Simulation summary

| Compound | Symmetry | Method | Result |
|---|---|---|---|
| Pt$_{2}$SnO$_{6}$ | C2/m, no. 12 | r2SCAN+rVV10 shifted to the HSE06 gap | n at 589 nm along the indicatrix axis 41° from the crystallographic c axis 2.12; n(589 nm) at 43° from the a axis 2.63; refractive index along the b axis at 589 nm 2.67 |
| Li2Rh2US6 | C2/m | r2SCAN shifted to the HSE06 gap | refractive index approximately perpendicular to (001) at a wavelength of 589 nm 2.71; refractive index for 589 nm light polarised at an angle of 4° to the b-axis 3.40; n(589 nm) at 5° from the a axis 3.81 |
| C14H12O8S4 | P-1 | r2SCAN+rVV10 shifted to the HSE06 gap | n at 589 nm along the indicatrix axis 38° from the crystallographic c axis 1.47; refractive index for 589 nm light polarised at an angle of 23° to the b-axis 1.72; n(589 nm) at 39° from the a axis 2.12 |
| CaLaB$_{5}$O$_{10}$ | P2$_{1}$/c, no. 14 | r2SCAN shifted to the HSE06 gap | n(589 nm) at 9° from the a axis 1.69; refractive index along the b axis at 589 nm 1.70; refractive index approximately perpendicular to (001) at a wavelength of 589 nm 1.71 |
| Fr$_{2}$U$_{3}$S$_{8}$ | C2/m, no. 12 | r2SCAN+rVV10 shifted to the HSE06 gap | refractive index n at 589 nm for polarisation normal to (100) 2.30; refractive index along the b axis at 589 nm 2.35; n$_{c}$(589 nm) 2.77 |
| Rb$_{2}$LuScS$_{4}$ | P$\bar{3}$m1, no. 164 | r2SCAN+rVV10 shifted to the HSE06 gap | refractive index at 589 nm (E ⊥ c) 2.33; n$_{c}$(589 nm) 2.21 |
| SrEu(CN2)I2 | Cm | r2SCAN shifted to the HSE06 gap | n at 589 nm along the indicatrix axis 18° from the crystallographic c axis 1.78; refractive index along the b axis at 589 nm 1.82; n(589 nm) at 13° from the a axis 2.00 |
| Cs$_{2}$CrTe$_{3}$O$_{12}$ | R$\bar{3}$m, no. 166 | r2SCAN shifted to the HSE06 gap | refractive index at 589 nm (E ⊥ c) 2.01; n$_{c}$(589 nm) 2.19 |
| NiPdNpO6 | P-31c | r2SCAN+U shifted to the HSE06 gap | refractive index at 589 nm (E ⊥ c) 3.04; n$_{c}$(589 nm) 2.65 |
| Na3Ce2USe6 | C2/m | r2SCAN+rVV10 shifted to the HSE06 gap | refractive index along the b axis at 589 nm 2.29; refractive index n$_{a}$ at 589 nm 2.31; index of refraction at 589 nm for light polarized perpendicular to the ab-plane 2.35 |
| Mg$_{2}$Si$_{5}$N$_{8}$ | Cc, no. 9 | r2SCAN shifted to the HSE06 gap | refractive index along the b axis at 589 nm 1.95; n at 589 nm along the indicatrix axis 36° from the crystallographic c axis 1.96; n(589 nm) at 15° from the a axis 1.97 |
| LiPdGeO4 | Imma | r2SCAN shifted to the HSE06 gap | refractive index n$_{a}$ at 589 nm 2.47; refractive index along the b axis at 589 nm 2.59; n$_{c}$(589 nm) 2.79 |
| K$_{2}$MoOCl$_{5}$ | Pnma, no. 62 | r2SCAN+U+rVV10 shifted to the HSE06 gap | refractive index n$_{a}$ at 589 nm 1.97; refractive index along the b axis at 589 nm 1.96; n$_{c}$(589 nm) 1.96 |
| Ca$_{3}$SbP | C2/m, no. 12 | r2SCAN+rVV10 shifted to the HSE06 gap | n(589 nm) at 9° from the a axis 3.53; refractive index approximately perpendicular to (001) at a wavelength of 589 nm 3.60; refractive index along the b axis at 589 nm 3.78 |
| TlRuH$_{2}$Cl$_{8}$ | P$\bar{1}$, no. 2 | r2SCAN+rVV10 shifted to the HSE06 gap | n(589 nm) at 42° from the a axis 1.98; refractive index for 589 nm light polarised at an angle of 37° to the b-axis 2.07; index of refraction at 589 nm for light polarized perpendicular to the ab-plane 2.74 |
| La$_{3}$BiTe$_{3}$ | R$\bar{3}$, no. 148 | r2SCAN+rVV10 shifted to the HSE06 gap | refractive index at 589 nm (E ⊥ c) 3.28; n$_{c}$(589 nm) 3.27 |
| Yb(SeO$_{3}$)Cl | Pnma, no. 62 | r2SCAN shifted to the HSE06 gap | refractive index n$_{a}$ at 589 nm 1.73; refractive index along the b axis at 589 nm 1.75; n$_{c}$(589 nm) 1.81 |
| BaSr$_{2}$IrO$_{6}$ | P2$_{1}$/c, no. 14 | r2SCAN shifted to the HSE06 gap | n$_{c}$(589 nm) 2.47; refractive index along the b axis at 589 nm 2.53; refractive index n at 589 nm for polarisation normal to (100) 2.68 |
| FrAg2AuS2 | C2/m | r2SCAN+rVV10 shifted to the HSE06 gap | n at 589 nm along the indicatrix axis 10° from the crystallographic c axis 2.30; refractive index along the b axis at 589 nm 2.45; n(589 nm) at 13° from the a axis 2.62 |
| La$_{4}$MgMo$_{2}$O$_{12}$ | P$\bar{1}$, no. 2 | r2SCAN+U shifted to the HSE06 gap | n(589 nm) at 28° from the a axis 2.26; n at 589 nm along the indicatrix axis 46° from the crystallographic c axis 2.32; n at 589 nm along the indicatrix axis 45° from the crystallographic c axis 2.35 |
| BaSi6ON8 | Imm2 | r2SCAN shifted to the HSE06 gap | refractive index n$_{a}$ at 589 nm 1.97; refractive index along the b axis at 589 nm 1.98; n$_{c}$(589 nm) 1.98 |
| NiNb$_{2}$O$_{6}$ | Pbcn, no. 60 | r2SCAN+U shifted to the HSE06 gap | refractive index n$_{a}$ at 589 nm 2.37; refractive index along the b axis at 589 nm 2.28; n$_{c}$(589 nm) 2.39 |
| CrTa2O5N | Pc | r2SCAN+U shifted to the HSE06 gap | n(589 nm) at 19° from the a axis 2.40; refractive index along the b axis at 589 nm 2.43; n at 589 nm along the indicatrix axis 46° from the crystallographic c axis 2.55 |
| Er$_{3}$CrS$_{6}$ | Pnnm, no. 58 | r2SCAN shifted to the HSE06 gap | refractive index n$_{a}$ at 589 nm 3.14; refractive index along the b axis at 589 nm 3.27; n$_{c}$(589 nm) 3.18 |